Within HSE06, of the electrons alone, at long wavelengths, Tm2Hf2O7 [Ama2] is found to have a birefringence of 0.043 and an optical refractive index of 1.990.

Within r²SCAN, NaTiSe$_4$ [P2$_1$/c] is found to have a theoretical density of 4.31 g/cc, an E$_{hull}$ (compound itself excluded from the hull) of 1 meV/atom and a cohesive energy of the solid of 3.65 eV per atom.

Within r²SCAN, a (11-20)-oriented Zr$_2$Fe$_3$Ni surface [P6$_3$/mmc] is found to have an E$_{surf}$ of 2.3 J m⁻².

The (0001) surface of W2Se3S [P63/mmc] was studied in r²SCAN, where its E$_{surf}$ equals 0.0 J m⁻².